At the DFT-PBE level, Ti3Co3Ge2Si (space group P-62m) (+1% biaxial strain in the (0001) plane, other dimensions held) shows a spin polarization near the Fermi level of 11.64 %, a maximum site-projected spin moment of 0.274 μB, an E(ε) − E(0) of 2.198 meV per atom and a mean in-plane stress (negative in compression) of 3.534 GPa.
At the DFT-r2SCAN level, Cr2Nb4C3 (space group P-3m1) (on the lattice of Ta2Nb4C3) shows a spin polarization near the Fermi level of -16.68 % and a maximum site-projected spin moment of 2.572 μB.